HSE gives the Cr_Zn defect in MgZnO₂ [#26] (ordered alloy) (remark: this method missed its lab check on levels) a zero phonon line (electron capture at charge +2) of 2.19 eV, a relaxation energy (electron capture at charge +2) of 1.42 eV, a mean phonon energy (electron capture at charge +2) of 83 meV, a lower bound on the Huang Rhys factor (electron capture at charge +2) of 17.0 and a classical barrier to nonradiative capture (electron capture at charge +2) of 0.11 eV.
r2SCAN with HSE06 band edges predicts that a substitutional vanadium impurity at the aluminum site in InAlP₂ [#115] (remark: this method missed its lab check on levels) has a zero phonon line (hole capture at charge -1) of 1.71 eV, a relaxation energy (hole capture at charge -1) of 0.20 eV, a mean phonon energy (hole capture at charge -1) of 31 meV, a lower bound on the Huang Rhys factor (hole capture at charge -1) of 6.3, a classical barrier to nonradiative capture (hole capture at charge -1) of 2.91 eV and an emission width at 300 K (hole capture at charge -1) of 0.25 eV.